First-principles data

reduced-density amorphous InGaZnO4 (ρ = 5.24 g cm⁻³), In atom (bonded to 5 O; 3.43 Å from the defect) at an O vacancy holding one H (charge -1; as H on metal; the missing O was bonded to 2 In and 1 Zn; nearest metals In at 1.6 Å, In at 1.8 Å, Zn at 2.2 Å, Zn at 2.6 Å and In at 3.4 Å) by LAK on r²SCAN geometries (remark: such values missed their lab check, which had only other elements; a learned potential made the glass; metals trap two of the electrons, and in HSE06 such forms are almost never as stable as charge +1) -> quadrupole coupling C_Q of ¹¹⁵In 102 MHz